DFT results

uncovered, distorted (100) face of TaN in its cubic phase, surface Ta atom (bonded to 5 N, and to N of the adsorbate; 0.3 Å below the adsorbate-free surface's top heavy atom) beside intact adsorbed NO, coverage 0.65 per nm²; RPBE ΔSCF on r2SCAN+rVV10 geometries (remark: its lab check passed, but had no case like this; the thin slab distorts; the surface is metastable, as it has a lower form; the slab is probably too thin, so it may be 0.4 eV off; a bond of the surface opens); Ta 4f7/2 relative binding energy (substrate line set to zero): 0.05 eV
bare (-111) surface of monoclinic HfO₂, Ta atom (bonded to 5 Cl, and to O of the surface) of intact adsorbed TaCl5, coverage 0.76 per nm²; PBEsol ΔSCF on r2SCAN+rVV10 geometries (remark: not checked against measurements; less sure for a transition metal in a compound); Ta 4f7/2 binding energy shift relative to Ta bonded to 5 Cl in gas-phase TaCl₅: -1.80 eV
bare GaN(10-10), Ta atom (bonded to 5 Cl, and to 2 N of the surface) of intact adsorbed TaCl5, coverage 1.01 per nm²; r2SCAN ΔSCF on r2SCAN+rVV10 geometries (remark: not checked against measurements; partly dissociated, with a bond stretched by over 18%; less sure, as electrons probably drifted into a level that the hole pulls down; less sure for a transition metal in a compound); Ta 4f7/2 binding energy shift relative to Ta bonded to 5 Cl in gas-phase TaCl₅: -2.48 eV; screening contribution to the Ta 4f7/2 binding energy shift with respect to Ta bound to 5 Cl atoms in gaseous TaCl₅: -1.98 eV